First-principles data

Compound  Symmetry  System  Method  Remark  Result  experimental value
Hf4ZrCu  P4/mmm  -  MACE-MPA-0 (machine-learned potential)  -  bulk modulus K 105 GPa  -
tetragonal PdCu₃(100) surface  I4/mmm, tetragonal  film 7.4 angstroms in thickness  HSE  doubtful: the k-mesh, or the interpolation on it, may be too coarse  E_vac − EF 4.6 eV  -
hexagonal HfTe(11-20) surface  P-6m2, hexagonal  film 11.1 angstroms in thickness  DFT-LDA  -  E_vac − EF 3.7 eV  -
In2Si2O7  C2/m  Zn substituting for In, 1 in 6  r²SCANh  -  calculated largest energy gap near the Fermi level 4.086 eV; calculated gap between the highest occupied and lowest unoccupied levels 0.000 eV; cell spin magnetic moment 0.999 μB; largest local spin magnetic moment μ_spin 0.178 μB  -
Sr₂SeBr₂  -  Cl on the Br site in a sheet, 1 out of 14  r²SCAN  -  substitution energy -0.4 eV  -
BaLaBi  I4/mmm  neutral La vacancy, 30-atom cell, from the pure elements  r²SCAN  -  energy of formation 0.7 eV  -
Pb3SnSe2Te2  Cm  (010) surface, 11.0 Å film  r²SCAN  -  E_surf 0.3 J/m^2  -
monoclinic Ga₈As₃Sb₅  Pm, monoclinic  neutral Sb-site vacancy (site 1 of 5), supercell of 32 atoms  r²SCAN  doubtful: a label or description may not fit the structure that was computed  N(E) within ~0.4 eV of EF 0.213 states/eV per atom  -
rhombohedral Ti₅Mo₂C₇  R-3m, rhombohedral  Si on the C site (site 4 of 4), with 4.76% silicon  GGA-PBEsol  -  N(E) within ~0.4 eV of EF 0.325 states/eV per atom  -
MgHgS2  Cm  Au substituting for Mg (site 2 of 2), 1 in 8  DFT-LDA  doubtful: it includes the strain energy of another functional's geometry  substitution energy 4.3 eV  -
hexagonal Ni₆In₂SnSb  P-6m2, hexagonal  neutral Ni-site vacancy (next to 3 In, 5 Ni and 3 Sn), supercell of 30 atoms  GGA-PBEsol  -  N(E) within ~0.4 eV of EF 0.639 states/eV per atom  -
Ba4C2N4Br2ICl  P1  -  PET-MAD-S 1.6 (machine-learned potential)  -  average volume per atom 27 Å3/atom  -
hexagonal YAuSi(11-20) surface  P6₃mc, hexagonal  film 4.3 angstroms in thickness  PET-OMAD-S (machine-learned potential)  -  E_surf 1.5 J/m^2  -
trigonal HfSn₄Se₁₀  P-3m1, trigonal  S on the Se site (site 2 of 5), with 2.5% sulfur  DD-r²SCANH  -  calculated largest energy gap near the Fermi level 1.500 eV; calculated gap between the highest occupied and lowest unoccupied levels 1.500 eV  -
cubic Y₂RuCo(110) surface  Fm-3m, cubic  film 9.4 angstroms in thickness  r²SCAN  -  N(E) within ~0.2 eV of EF 0.642 states/eV per atom; spin polarization near EF -18.86 %; largest local spin magnetic moment μ_spin 1.682 μB  -
monoclinic Ti₂Sn₂S₅Se₃  Cm, monoclinic  -  r²SCAN  -  a-axis lattice constant 12.63 Å; b lattice parameter 7.464 Å; unit-cell parameter c 7.125 Å  -
monoclinic PtNi₃Si₄  P2₁/m, monoclinic  -  r²SCAN+rVV10  -  N(E) within ~0.4 eV of EF 0.271 states/eV per atom  -
monoclinic SrV₂O₆  C2/c, monoclinic  -  r²SCAN  doubtful  harmonic average of the effective mass of holes over crystal directions 4.459 m_0  -
rhombohedral Ba₂Pd₆GaAs(11-20) surface  R-3m, rhombohedral  film 9.9 angstroms in thickness  HISS  doubtful: it includes the strain energy of another functional's geometry  E_surf 0.9 J/m^2  -
Y5SbBi4  I4/m  (100) surface, 9.8 Å film  r²SCAN  -  EA 4.0 eV  -
Mo3S5Te  -  P substituting for S (site 3 of 5) in a sheet, 1 in 15  r²SCAN+D3(BJ)  doubtful  VBM depth below vacuum 5.4 eV  -
orthorhombic Y₂ZnAl  Amm2, orthorhombic  neutral native Y interstitial, supercell of 24 atoms  DFT-LDA  -  N(E) within ~0.4 eV of EF 0.923 states/eV per atom  -
hexagonal GaTe  P6₃/mmc, hexagonal  Bi on the Ga site, 1 out of 16  rev-vdW-DF2  -  N(E) within ~0.4 eV of EF 0.065 states/eV per atom  -
monoclinic KO₃I  P2₁/m, monoclinic  -  HSE  -  calculated energy gap 4.0 eV  KO3I (P1): optical gap 4.02 eV (single crystal, 298 K, optical absorption edge)
L12 Ni₃Fe  Pm-3m, cubic  Bi on the Ni site, 1 out of 24  AM05  doubtful  cell spin magnetic moment 36.75 μB  -
monoclinic Y₄Sn₃Si₅  C2, monoclinic  -  HSE  -  calculated energy gap 0.0 eV  -
tetragonal RbLiCl₂(100) surface  P4/nmm, tetragonal  film 4.7 angstroms in thickness  HSE12s  doubtful: it includes the strain energy of another functional's geometry  E_surf 0.2 J/m^2  -
hexagonal TaWMo₂Co₁₂  P-6m2, hexagonal  -  r²SCAN  -  a-axis lattice constant 5.073 Å; unit-cell parameter c 8.184 Å  -
ScMnSi  -  thin (100)-oriented layer, film thickness ~8 Å, plane indexed on the ordered lattice, Cr replacing the outermost Mn atoms  HSE  -  net magnetic moment μ 1.0 μB per atom  -
CsCl-type RuSi  -  -  HSEsol  -  N(E) within ~0.4 eV of EF 0.101 states/eV per atom  -
triclinic WMo₂VTe₈  P1, triclinic  -  r²SCAN+rVV10  -  N(E) within ~0.4 eV of EF 0.343 states/eV per atom; spin polarization near EF -11.76 %; largest local spin magnetic moment μ_spin 1.245 μB  -
CdCl2-type CoCl2  R-3m  sheet, 3 layers  PBEsol+DMFT  -  maximum long-time d-shell magnetic moment in the paramagnetic phase 2.875 μB; largest instantaneous d-shell moment m_inst 2.897 μB  -